Simulation summary

Q: What does r²SCAN give for Sc3Mg5 in Im-3m?
A: The Sc 3d PDOS per atom integrated over occupied states is 2.1 and the occupied Sc 3d band centre relative to E_F is -1.00 eV.